Crystal; Space group; System; Method; Remark; Result
SiZr2GeO8; P-4m2; -; DFT-PBEsol; -; average volume per atom 10.3 Å³ per atom
MgCuS2; P4mm; -; DFT (LDA); doubtful; N(E) within ~0.4 eV of E_F 0.324 states/eV per atom
orthorhombic Ni2Dy3Si2; Pbcm, No. 57; -; DFT-PBE; 4f levels left out; theoretical band gap on the k-point mesh, which may exceed the true gap (0 if below 0.1 eV) 0.00 eV
rhombohedral ordered GaP0.6As0.4; R3m, No. 160; -; MACE-MPA-0 (machine-learned potential); -; minimum optical phonon frequency ω_min at the Γ point (imaginary modes negative) 49.34 1/cm
orthorhombic AlBAs2; Pmm2, No. 25; -; rev-vdW-DF2; -; "D_calc 3.584 g/cm3; mean NN distance 2.071 angstrom; lattice constant a 3.672 angstrom; cell length c 6.641 angstrom; average distance from the As site to its first coordination shell 2.024 angstrom"
hexagonal CSi5; P-6m2, No. 187; (0001) biaxial strain, ε_∥ = +1%, ε_⊥ = 0; Tersoff (force field); -; "strain energy 2.673 meV/atom; average in-plane stress (σ_xx + σ_yy)/2 (tensile > 0) 2.573 GPa"
rhombohedral Re4MgO8; R-3m, No. 166; -; SevenNet-l3i5 (machine-learned potential); doubtful: it relaxed to a cell whose proportions differ from the given one's by over 8%; "Hill shear modulus 64.59 GPa; E_VRH 170.8 GPa; C11 324.2 GPa; C12 216.3 GPa; C13 63.13 GPa; C33 210.8 GPa"
monoclinic GeSi2; Cm, No. 8; -; Tersoff (force field); -; average volume per atom 20.8 Å³ per atom
tetragonal MoRe2O9; P4/mmm, No. 123; -; DFT-PBE; -; average volume per atom 13.7 Å³ per atom
GaAsP2Se6; P21; +2% biaxial strain in the (100) plane, other dimensions held; PBE0@PBE; -; theoretical min. direct gap 1.796 eV
trigonal HgCd2F6; P-3m1, No. 164; -; DFT-PBEsol; -; "lattice constant a 3.848 angstrom; cell length c 9.444 angstrom; D_calc 7.397 g/cm3; mean NN distance 2.333 angstrom"
BiSbSe3; -; sheet, +2% uniaxial strain along a shortest lattice vector; HSE06@PBE; -; theoretical min. direct gap 1.455 eV
orthorhombic Ru5Si3; Pbam, No. 55; (001) plane strained biaxially by +1.6%; TPSS; doubtful: the average over energy may be far from the value at the Fermi level itself, and can even change the other way; N(E) within ~0.4 eV of E_F 0.720 states/eV per atom
hexagonal NbWS4; P-6m2, No. 187; -; DFT (r2SCAN); -; N(E) within ~0.2 eV of E_F 0.413 states/eV per atom
orthorhombic HfTi2CN2; Imm2, No. 44; -; DFT-PBE; -; N(E) within ~0.2 eV of E_F 0.375 states/eV per atom
Al2NP; P-4m2; -; WC; -; theoretical energy band gap 0.00 eV
tetragonal Ni6FeMn; P4/mmm, No. 123; at a pressure of 5 GPa; DFT-PBEsol; -; "N(E) within ~0.4 eV of E_F 0.901 states/eV per atom; spin polarisation in the vicinity of the Fermi level -17.13 %; largest atomic spin magnetic moment 3.113 μ_B"
rhombohedral TiBaO3; -; -3% uniaxial strain parallel to [0001]; DFT-PBEsol; -; average lateral strain 0.450 %
PtInSn; F-43m; +1.2% uniaxial strain along [001]; PET-MAD-S 1.6 (machine-learned potential); -; "strain energy 0.643 meV/atom; uniaxial stress (tension positive) 0.808 GPa"
trigonal SnVS4; P3m1, No. 156; ferromagnetically ordered; PBE+D3(BJ); -; "lattice constant a 3.472 angstrom; cell length c 11.40 angstrom; D_calc 4.156 g/cm3; mean NN distance 2.469 angstrom"
trigonal ordered Sn0.5Ge0.5Se2; P-3m1, No. 164; +3% [0001]/[1-100] shear strain; RPBE+D3; -; theoretical energy band gap 0.00 eV
monoclinic WMoS3Se; Pm, No. 6; -; r2SCAN+rVV10; -; "lattice constant a 5.550 angstrom; cell length b 3.205 angstrom; cell length c 6.580 angstrom; D_calc 6.723 g/cm3; mean NN distance 2.424 angstrom; conventional-cell β 106.2 °"
trigonal ordered Si0.5Ge0.5; P-3m1, No. 164; lattice parameters set to SiSn values; PET-MAD-S 1.6 (machine-learned potential); -; incompressibility 27 GPa
trigonal AlAg2Co; P3m1, No. 156; +1.5% uniaxial strain parallel to [11-20]; DFT-PBEsol; -; average lateral strain -0.525 %